| Compound | Space group | System | Theory | Remark | Result |
|---|---|---|---|---|---|
| reconstructed SrO-terminated tetragonal SrTiO3(001) after hydroxylation, with bridging OH on two Sr and lattice OH, carrying 0.8 adsorbed HF per nm² | - | 1.21 nm² cell | HSE06//r²SCAN+rVV10 | a rebuilt layer, which a real surface needn't reach | valence band maximum of the slab's upper half relative to vacuum -5.72 eV; lowest unoccupied eigenvalue of the upper half of the slab, aligned to the vacuum level -1.96 eV |
| ZnO | P63mc, hexagonal | wurtzite structure, under a constant hydrostatic tension of 2 GPa, in shear on (0001) along [1-100], other stresses relaxed, stress and strain counted from the hydrostatic state | r²SCAN | - | strain enthalpy at 1.4% shear strain 0.3 meV per atom; strain enthalpy at 3.5% shear strain 1.8 meV per atom; strain enthalpy at 7% shear strain 7.3 meV per atom; strain enthalpy at 10.5% shear strain 16.1 meV per atom; strain enthalpy at 14% shear strain 28.2 meV per atom; strain enthalpy at 17.5% shear strain 43.2 meV per atom |
| TaB2 | P6/mmm, hexagonal | Cl interstitial, under 1 bar of Cl2, if no compound forms | PBEsol on rescaled r²SCAN geometries | not checked against measurements; the real crystal is probably full of vacancies, unlike this ideal one; the small cell strains the interstitial, raising its energy | log10 of the chlorine solubility (atoms per host atom) at 100 °C -153.8; log10 of the chlorine solubility (atoms per host atom) at 400 °C -87.6; log10 of the chlorine solubility (atoms per host atom) at 800 °C -56.8 |
| gaseous Ga2(tBu)4(CH5N2)2 (CH5N2 has SMILES C[N-]N) | - | from the crystal with space group P21/c, 2 formula units per primitive cell, hypothetical packing copied from the Al analogue, an ordered model of a disordered crystal | rev-vdW-DF2 | - | molecular dipole moment 0.00 D; harmonic wavenumber of the lowest-frequency vibrational mode 31 cm⁻¹; mean distance between bonded gallium and nitrogen atoms 2.031 Å; mean distance between bonded gallium and carbon atoms 2.031 Å |
| a-In–Ga–Zn–O with cation ratio In:Ga:Zn = 1:1:2 | - | Ga atom (bonded to 4 O; 3.33 Å from the defect) at interstitial H (charge -1; as H on metal; nearest metals Zn at 1.6 Å, Ga at 1.8 Å, Zn at 2.9 Å, Ga at 3.0 Å and Ga at 3.3 Å) | LAK on r²SCAN geometries | such values missed their lab check; a learned potential made the glass; usually not the lowest form at this charge; includes a lasting rearrangement of the glass | gallium-71 quadrupolar coupling C_Q -23.8 MHz |
| hydroxylated α-Al2O3(0001) surface with 15.3 bridging OH groups per nm² | - | Mg atom (bonded to 2 C, and to 3 O of the surface) of intact adsorbed Mg(EtCp)2, coverage 0.73 per nm² | r²SCAN+rVV10 | partly dissociated, with a bond stretched by over 18% | shortest Mg–C bond 2.37 Å; distance from Mg to its farthest bonded C neighbor 2.39 Å; min. Mg-O bond length (to surface) 2.04 Å; d_max(Mg–O_surf) 2.10 Å; height h above the top non-H atom of the adsorbate-free slab 1.3 Å |
| TS for inward diffusion of F at Cu(100) | - | the most weakly bound atom of an adsorbed layer of 5.1 F atoms/nm² (3 per cell), with the others left on the surface, between its most stable site on the surface and that 2.15 to 4.3 Å deep | rev-vdW-DF2 | the saddle leads to a state with another adatom moved | vertical position of F above the clean surface's outermost atoms -1.26 Å; shortest F–Cu distance 1.97 Å; shortest distance from this fluorine atom to another fluorine atom of the layer 4.17 Å; AIM atomic charge q_F -0.75 e |
| clean monoclinic HfO2(-111) | - | reaction Si2Cl6 → SiCl3* + SiCl3* (dissociative adsorption; SiCl3 = trichlorosilyl), 1.31 nm² cell | r²SCAN+rVV10 | charges from the smooth valence density | total Bader charge of the atoms that came from the gas (after the step, with any gaseous product gone) 1.55 e |
| the aqueous cleavage of the Al-N bond of Al(OH)2(H2O)-NHAl(OH)2(H2O) (a cluster model of AlN) by HBr | - | 3 further explicit waters, etchant at 1 mol/L, its parts already together, a path on which the metal first binds the new group | ωB97M-V/SMD//B3LYP-D4 | this method missed its lab check; the change with temperature is unreliable; the metal has fewer neighbors than in many solids, so may react far more easily than its film; the metal may hold too few waters; ωB97M-V's barriers on metals are below measured ones; forms with a further bridge, which can be much lower, were left out | Δ‡G at 80 °C (greatest increase from the reactants or any preceding local minimum) 78.5 kJ mol⁻¹; log10 of the Eyring rate constant per bond (s⁻¹) at 80 °C and 1 M preassociated etchant 1.2 |
| gaseous Ru(PhEt)(C4H6) | - | name: (butadiene)(ethylbenzene)ruthenium | binary-encounter-Bethe (BEB) theory on G0W0 levels//ωB97X-D3(BJ) | not checked against measurements | total ionisation cross section σ_ion for 50 eV electrons 38.1 Å²; total ionisation cross section σ_ion for 70 eV electrons 39.7 Å²; total ionisation cross section σ_ion for 100 eV electrons 38.2 Å²; total ionisation cross section σ_ion for 200 eV electrons 29.9 Å²; total ionisation cross section σ_ion for 500 eV electrons 17.4 Å²; total ionisation cross section σ_ion for 1000 eV electrons 10.5 Å² |
| InAs | F-43m, cubic | in uniaxial strain normal to (100), lateral lattice held | RPBE | - | true stress at 1.2% elongation 0.77 GPa; true stress at 3% elongation 1.89 GPa; true stress at 6% elongation 3.62 GPa; true stress at 9% elongation 5.19 GPa; true stress at 12% elongation 6.59 GPa; true stress at 15% elongation 7.83 GPa |
| bare Re(0001) | - | reaction AlMe3 → AlMe2* + Me* (dissociative adsorption), 1.05 nm² cell | RPBE//r²SCAN+rVV10 | r2SCAN+rVV10 missed its lab check on barriers | surface reaction barrier from the adsorbed reactant, E_act -0.09 eV; transition-state energy relative to the separated reactants -0.44 eV; reverse barrier 0.35 eV; ΔE‡_overall, largest rise from any state to a subsequent one 0.00 eV |